{"compound": "YAgO₂", "space_group": "#166", "method": "r2SCANh", "electronic permittivity": 4.33, "lowest optical vibration at Γ [cm⁻¹]": 90, "highest vibration at Γ, with the longitudinal shift [cm⁻¹]": 656}
{"compound": "CoSnTa₂O₈", "space_group": "#113", "method": "HSE06, on the structure from r2SCAN+U", "electronic permittivity": 4.55}
{"compound": "Zn₂ZrTiN₄", "space_group": "#26", "method": "DFT (r2SCAN)", "electronic permittivity": 6.94, "lowest optical vibration at Γ [cm⁻¹]": 107, "highest vibration at Γ, with the longitudinal shift [cm⁻¹]": 792, "mean frequency of the polar vibrations [cm⁻¹]": 405}
{"compound": "UWO6", "space_group": "P21/c", "method": "r2SCAN+U", "electronic permittivity": 3.88, "lowest optical vibration [cm⁻¹]": 36, "highest vibration at Γ, with the longitudinal shift [cm⁻¹]": 1001, "largest principal refractive index": 2.06, "largest principal Born charge of W [e]": 5.76}